{"formula": "adlayer of chd on Ru/Si-terminated CsCl-type RuSi(110)", "case": "1.7 nm² cell, chd: 1,3-cyclohexadiene", "xc": "rev-vdW-DF2", "remark": "not checked against measurements", "integral adsorption energy per adsorbate at 0.6 nm⁻² (negative if bound) [eV]": -1.52, "integral adsorption energy per adsorbate at 1.2 nm⁻² (negative if bound) [eV]": -1.47, "integral adsorption energy per adsorbate at 1.8 nm⁻² (negative if bound) [eV]": -1.32, "integral adsorption energy per adsorbate at 2.4 nm⁻² (negative if bound) [eV]": -1.19}
{"formula": "PF3/Ru(0001)", "case": "1.02 nm² of surface per periodic cell", "xc": "rev-vdW-DF2", "integral adsorption energy per adsorbate at 6.9 nm⁻² (negative if bound) [eV]": -1.12}
{"formula": "adlayer of tmeda on Si-terminated NiSi2(111)", "case": "1.54 nm² cell, tmeda: tetramethylethylenediamine", "xc": "optB88-vdW//rev-vdW-DF2", "remark": "not checked against measurements; lies above a mixture of thinner and denser layers in rev-vdW-DF2", "integral adsorption energy per adsorbate at 2.0 nm⁻² (negative if bound) [eV]": -1.33}
{"formula": "Si-terminated hexagonal MoSi2(10-11) with an adsorbed layer of PF3", "case": "1.07 nm² of surface per periodic cell", "xc": "rev-vdW-DF2", "remark": "not checked against measurements", "integral adsorption energy per adsorbate at 0.9 nm⁻² (negative if bound) [eV]": -1.07, "integral adsorption energy per adsorbate at 1.9 nm⁻² (negative if bound) [eV]": -1.01, "integral adsorption energy per adsorbate at 2.8 nm⁻² (negative if bound) [eV]": -0.88}
{"formula": "molecularly adsorbed 1,3-cyclohexadiene on Ir (111)", "case": "1.03 nm² cell, chd: 1,3-cyclohexadiene", "xc": "r2SCAN+rVV10//rev-vdW-DF2", "remark": "not checked against measurements", "integral adsorption energy per adsorbate at 1.0 nm⁻² (negative if bound) [eV]": -2.97, "integral adsorption energy per adsorbate at 1.9 nm⁻² (negative if bound) [eV]": -2.76, "integral adsorption energy per adsorbate at 2.9 nm⁻² (negative if bound) [eV]": -2.59}
{"formula": "adlayer of iPr-dad on Ni(111)", "case": "1.32 nm² cell, iPr-dad: 1,4-diisopropyl-1,4-diazabutadiene", "xc": "RPBE//rev-vdW-DF2", "remark": "not checked against measurements", "integral adsorption energy per adsorbate at 0.8 nm⁻² (negative if bound) [eV]": -0.11, "integral adsorption energy per adsorbate at 1.5 nm⁻² (negative if bound) [eV]": 0.22, "integral adsorption energy per adsorbate at 2.3 nm⁻² (negative if bound) [eV]": 1.37}
{"formula": "PF3 adlayer on Si-terminated MnP-type RhSi(011) (b < a < c)", "case": "1.58 nm² of surface per periodic cell", "xc": "rev-vdW-DF2", "remark": "not checked against measurements", "integral adsorption energy per adsorbate at 0.6 nm⁻² (negative if bound) [eV]": -1.17, "integral adsorption energy per adsorbate at 1.3 nm⁻² (negative if bound) [eV]": -1.18, "integral adsorption energy per adsorbate at 1.9 nm⁻² (negative if bound) [eV]": -1.19, "integral adsorption energy per adsorbate at 2.5 nm⁻² (negative if bound) [eV]": -1.19, "integral adsorption energy per adsorbate at 3.2 nm⁻² (negative if bound) [eV]": -1.13, "integral adsorption energy per adsorbate at 3.8 nm⁻² (negative if bound) [eV]": -1.08}
{"formula": "an adlayer of NH3 on Co/Si-terminated CoSi2(110)", "case": "1.21 nm² cell", "xc": "optB88-vdW//rev-vdW-DF2", "remark": "not checked against measurements; at best metastable in rev-vdW-DF2; a forced packing, past saturation; the program warned about an electronic state", "integral adsorption energy per adsorbate at 7.4 nm⁻² (negative if bound) [eV]": -0.19}
{"formula": "an adlayer of NH3 on Al/Ir-terminated IrAl(110)", "case": "1.02 nm² cell", "xc": "optB88-vdW//rev-vdW-DF2", "remark": "not checked against measurements; at best metastable in rev-vdW-DF2", "integral adsorption energy per adsorbate at 7.8 nm⁻² (negative if bound) [eV]": -0.39}
{"formula": "an adlayer of NO on Si-terminated TaSi2(10-12)", "case": "1.53 nm² cell", "xc": "r2SCAN+rVV10//rev-vdW-DF2", "remark": "not checked against measurements; the surface itself rearranges; at best metastable in rev-vdW-DF2; a forced packing, past saturation", "integral adsorption energy per adsorbate at 10.5 nm⁻² (negative if bound) [eV]": -1.87}
{"formula": "AlF(ads) on CoAl(110), mixed Al–Co termination", "case": "0.91 nm² of surface per periodic cell", "xc": "optB88-vdW//rev-vdW-DF2", "remark": "not checked against measurements", "integral adsorption energy per adsorbate at 13.2 nm⁻² (negative if bound) [eV]": -2.28}
{"formula": "PF3(ads) on RhAl(110), mixed Al–Rh termination", "case": "1.01 nm² of surface per periodic cell", "xc": "RPBE//rev-vdW-DF2", "remark": "not checked against measurements; a forced packing, past saturation", "integral adsorption energy per adsorbate at 6.9 nm⁻² (negative if bound) [eV]": 0.39, "integral adsorption energy per adsorbate at 7.9 nm⁻² (negative if bound) [eV]": 1.24}
{"formula": "PF3-covered Mo/N-terminated β-Mo2N(001) surface", "case": "1.08 nm² of surface per periodic cell", "xc": "rev-vdW-DF2", "remark": "not checked against measurements; a forced packing, past saturation", "integral adsorption energy per adsorbate at 6.5 nm⁻² (negative if bound) [eV]": -0.92}
{"formula": "Sc/Si-terminated ScSi(010) surface with a layer of adsorbed NO (lattice parameters c < a < b)", "case": "1.16 nm² of surface per periodic cell", "xc": "RPBE//rev-vdW-DF2", "remark": "not checked against measurements; at best metastable in rev-vdW-DF2", "integral adsorption energy per adsorbate at 0.9 nm⁻² (negative if bound) [eV]": -2.65}
{"formula": "an adlayer of CO on Co/Si-terminated CoSi(100)", "case": "1.17 nm² cell", "xc": "r2SCAN+rVV10//rev-vdW-DF2", "remark": "not checked against measurements; the slab's lower magnetic state isn't used", "integral adsorption energy per adsorbate at 0.9 nm⁻² (negative if bound) [eV]": -2.26, "integral adsorption energy per adsorbate at 3.4 nm⁻² (negative if bound) [eV]": -2.27, "integral adsorption energy per adsorbate at 5.1 nm⁻² (negative if bound) [eV]": -2.28, "integral adsorption energy per adsorbate at 6.0 nm⁻² (negative if bound) [eV]": -2.06, "integral adsorption energy per adsorbate at 8.5 nm⁻² (negative if bound) [eV]": -1.62, "integral adsorption energy per adsorbate at 10.2 nm⁻² (negative if bound) [eV]": -1.43}